Computed values

Within transition-state theory on rev-vdW-DF2//r²SCAN+rVV10, the reaction Ru(tmm)(CO)3 → Ru(tmm)(CO)2* + CO* (Ru(tmm)(CO)3 = tricarbonyl(trimethylenemethane)ruthenium) at a full inhibitor layer of methanesulfonic acid (bound by MeSO3H → CH3SO3* + ½ H2; 5.6 per nm²), less one molecule per cell, on clean (100)-oriented TiN surface (1.78 nm² cell, gas at 10 Pa) (remark: not checked against measurements; its electronic state is in doubt; with estimated vibrations) is found to have an activation energy for reaction out of the adsorbed state from the Arrhenius equation at 250 °C of 1.82 eV, a log10 of the rate constant from the adsorbed state in s⁻¹ at 250 °C of -6.3, a log10 of the backward rate constant (s⁻¹) at 250 °C of 2.5 and a log10(forward TOF / s⁻¹) at 250 °C, without the back reaction of -14.3.